Simulation summary

r2SCAN run on amorphous InGaZnO_x (In/Ga/Zn molar ratio 1/1/2), Zn atom (bonded to 3 O and 1 H; to 4 O without the defect; 1.72 Å from the defect) at an O vacancy holding one H (charge +1; as H on metal; the missing O was bonded to 1 In, 1 Ga and 2 Zn; nearest metals Zn at 1.9 Å, Zn at 1.9 Å, In at 2.3 Å, Ga at 2.9 Å and Ga at 3.6 Å) (remark: such values missed their lab check; a learned potential made the glass) finished: ⁶⁷Zn quadrupolar coupling constant C_Q = -9.2 MHz, electric-field-gradient (EFG) asymmetry η = 0.47